PBEsol on r2SCAN+rVV10 geometries gives In on the Al site at the 180° domain boundary on the (21-30) plane in wurtzite AlN (an IDB* with a kink every 2½ cells, whose step moves those kinks, charge 0, one defect per 123 Å² of wall) (remark: not checked against measurements) a domain-wall binding energy of the defect (positive = bound) of 0.019 eV and an absolute energy difference between the two domains of 0.000 eV.
r2SCAN+rVV10 gives the O-site N dopant at a head-to-tail 90° domain wall on the (101) plane of tetragonal PbTiO3 (charge -1, defect at (0.5, 0, 0.5) of the non-polar parent's cell, one defect per 89 Å² of wall) (remark: not checked against measurements; the periodic cell distorts the wall's potential step; uncorrected for its images' field, which can attract the wall) a domain-wall binding energy of the defect (positive = bound) of 0.054 eV and an absolute energy difference between the two domains of 0.000 eV.
LDA on r2SCAN+rVV10 geometries gives Fe-for-Hf substitution at the (010)-plane 180° ferroelectric domain wall in o-phase (Pca2_1) Hf0.5Zr0.5O2 (with the tetragonal pattern reversed and the polar layers in register, which is locally Pbca, cations ordered in planes that alternate along c, charge -1, defect at (0, 0, 0) of the non-polar parent's cell, one defect per 53 Å² of wall) (remark: not checked against measurements; uncorrected for its images' field, which can attract the wall) a domain-wall binding energy of the defect (positive = bound) of 0.002 eV and an absolute energy difference between the two domains of 0.001 eV.
r2SCAN+rVV10 gives Ba on the Al site at the 180° domain boundary on the (11-20) plane in wurtzite AlN (the armchair inversion boundary, charge -1, one defect per 107 Å² of wall) (remark: not checked against measurements; a deeper place may be missing; uncorrected for its images' field, which can attract the wall) a domain-wall binding energy of the defect (positive = bound) of 0.078 eV.